At the r2SCAN meta-GGA level, rhombohedral Cd4Pb3S6Se [R3m, no. 160] (constrained to the Cd4Hg3S6Se lattice) (remark: doubtful) shows an electron effective mass of 0.32 m₀. At the SevenNet-l3i5 (machine-learned potential) level, cubic Rb4MoS4 [P-43m, no. 215] shows a lowest optical phonon frequency at Γ (imaginary shown as negative) of 18.36 cm⁻¹.